InP, Ru at an interstitial site (Ru_i) / DFT-HSE06 (remark: a lower state may be missing; less sure for a partly filled d or f shell; this method missed its lab check) / (+/0) donor level above the valence band: 0.88 eV / (+/0) donor level below the conduction band: 0.53 eV
YAG (Y3Al5O12) (Ia-3d), B on Al's site, on the 24d site with 4 O neighbours at a mean 1.77 Å / r2SCAN with HSE06 band edges + a polaron self-interaction correction (remark: a charge may not be stable; the host's gap may be too narrow; the carriers probably lie mostly on the host's atoms) / (+/0) donor level above the valence band: 1.47 eV / (+/0) donor level below the conduction band: 4.79 eV
α-quartz SiO2 (P3_221, #154), Pt dopant on a Si site (PtSi), net spin 2 μB at charge 0 and 1 μB at charge -1 / DFT-HSE06 / (0/-) acceptor level above the valence band: 3.35 eV / (0/-) acceptor level below the conduction band: 4.47 eV
excess Cu atom in non-crystalline Si4O5N2, mean over cells' lowest sites / DFT-r2SCAN (remark: not checked against measurements; a learned potential made the glass; inside a band) / (2+/+) double donor level above the valence band: -0.30 eV